Computed values

Calculations on GaSb, doped with 10^20.58 cm⁻³ Be, grown at 700 °C with anion share 0.6 with VASP (PBEsol with hybrid band edges) yield a log10 of the hole concentration in cm⁻³ of 20.56 and an acceptor level above the valence band maximum of 0.0101 eV.
Calculations on germanium–silicon with 35% silicon content, grown at 750 °C and doped with gallium to 10^20.12 atoms/cm³ and tin to 10^20 atoms/cm³ with HSE (25% exact exchange in Si, 33% in Ge) defect energies in mass action (remark: an upper limit) yield a base-10 logarithm of the compensating charge per cubic centimeter of 12.
With r2SCAN+rVV10, we obtain for Ce2MoN3 in No. 71 a ρ of 8.20 g/cc, an E_compound − E_competing phases of 39 meV/atom, a cohesive energy per atom of 6.27 eV per atom and a total DOS at the Fermi energy of 0.66 per eV per atom.
With our DFT code (rVV10), we obtain for Zn-ZIF with Cl at the 2-position and H at the 4- and 5-positions of the linker a bulk modulus B (isotropic strain) of 7.46 GPa, a static dielectric constant (k value) of 2.08 and a ρ of 1.06 g/cc.
Calculations on PtB2S2 in No. 14 with r²SCAN yield a cell volume per atom of 12.8 Å³/atom.
Calculations on TiCoGa5 in Cmmm with r²SCAN (remark: the magnetic order is undecided) yield a net magnetization of 0.18 μ_B/atom.
With r²SCAN, we obtain for RuCO3 in R-3c a ρ of 5.74 g/cc, an E_compound − E_competing phases of 161 meV/atom and a cohesive energy per atom of 5.50 eV per atom.
Calculations on the (211) face of α-Po with r2SCAN+rVV10 yield an E_surf of 0.38 J/m^2.